Simulation summary

crystal & symmetry & case & method & remark & result \\
\hline
InRuScZr & P4mm & - & PBEsol+DMFT & - & largest lasting magnetic moment of any d shell in the paramagnetic regime 0.058 μ_B; maximum equal-time d-shell moment 1.474 μ_B; quasi-particle mass in units of the bare band mass 1.038 \\
Ti3MoAl2 & P4/mmm & at 8 GPa & PBEsol+DMFT & - & largest lasting magnetic moment of any d shell in the paramagnetic regime 0.220 μ_B; maximum equal-time d-shell moment 1.716 μ_B; quasi-particle mass in units of the bare band mass 1.176 \\
Ti6CoS2 & P-62m & - & PBEsol+DMFT & - & largest lasting magnetic moment of any d shell in the paramagnetic regime 0.155 μ_B; maximum equal-time d-shell moment 1.629 μ_B; quasi-particle mass in units of the bare band mass 1.217 \\
B2 RhFe & Pm-3m & - & PBEsol+DMFT & - & largest lasting magnetic moment of any d shell in the paramagnetic regime 2.815 μ_B; maximum equal-time d-shell moment 2.979 μ_B \\
AlCo$_7$RuTa$_3$ & P3m1 & - & PBEsol+DMFT & - & largest lasting magnetic moment of any d shell in the paramagnetic regime 0.327 μ_B; maximum equal-time d-shell moment 1.509 μ_B; quasi-particle mass in units of the bare band mass 1.455 \\
Al$_3$FeRu$_4$ & P4/mmm & -0.75% axial strain in the [001] direction & PBEsol+DMFT & - & largest lasting magnetic moment of any d shell in the paramagnetic regime 2.296 μ_B; maximum equal-time d-shell moment 2.616 μ_B; quasi-particle mass in units of the bare band mass 1.621 \\
AgAu$_2$Ba$_4$CuO$_8$ & I4/mmm & - & PBEsol+DMFT & - & largest lasting magnetic moment of any d shell in the paramagnetic regime 0.089 μ_B; maximum equal-time d-shell moment 0.794 μ_B; quasi-particle mass in units of the bare band mass 1.015 \\
FePtSe$_4$ & P2$_1$/c & in the unit cell of FeNiSe$_4$ & PBEsol+DMFT & - & largest lasting magnetic moment of any d shell in the paramagnetic regime 0.311 μ_B; maximum equal-time d-shell moment 1.615 μ_B; quasi-particle mass in units of the bare band mass 1.185 \\
O$_2$PdZn & R$\bar{3}$m & +5.4% shear, axes [1$\bar{1}$00] and [0001] & PBEsol+DMFT & - & largest lasting magnetic moment of any d shell in the paramagnetic regime 0.081 μ_B; maximum equal-time d-shell moment 0.944 μ_B; quasi-particle mass in units of the bare band mass 1.075 \\
gamma′-Co$_3$Ti & - & +1.5% axial strain in the [111] direction & PBEsol+DMFT & - & largest lasting magnetic moment of any d shell in the paramagnetic regime 0.343 μ_B; maximum equal-time d-shell moment 1.617 μ_B; quasi-particle mass in units of the bare band mass 1.663 \\
Fe$_7$Ni$_3$ & C2/m & +2% axial strain in the [001] direction & PBEsol+DMFT & - & largest lasting magnetic moment of any d shell in the paramagnetic regime 1.665 μ_B; maximum equal-time d-shell moment 2.313 μ_B; quasi-particle mass in units of the bare band mass 3.653 \\
CoCuSn & I4mm & at 8 GPa & PBEsol+DMFT & - & largest lasting magnetic moment of any d shell in the paramagnetic regime 0.464 μ_B; maximum equal-time d-shell moment 1.392 μ_B; quasi-particle mass in units of the bare band mass 1.854 \\
CoMgMn$_2$ & F$\bar{4}$3m & - & PBEsol+DMFT & not the ground state & largest lasting magnetic moment of any d shell in the paramagnetic regime 3.511 μ_B; maximum equal-time d-shell moment 3.668 μ_B \\
Rh$_2$Ta & Immm & - & PBEsol+DMFT & - & largest lasting magnetic moment of any d shell in the paramagnetic regime 0.079 μ_B; maximum equal-time d-shell moment 1.251 μ_B; quasi-particle mass in units of the bare band mass 1.125 \\
CuPd$_2$Sn & P4/mmm & - & PBEsol+DMFT & - & largest lasting magnetic moment of any d shell in the paramagnetic regime 0.015 μ_B; maximum equal-time d-shell moment 0.664 μ_B; quasi-particle mass in units of the bare band mass 1.018 \\
CrSn$_2$ & P6$_2$22 & (0001) biaxial strain, ε$_∥$ = +1.5%, ε$_⊥$ = 0 & PBEsol+DMFT & - & largest lasting magnetic moment of any d shell in the paramagnetic regime 3.557 μ_B; maximum equal-time d-shell moment 3.794 μ_B \\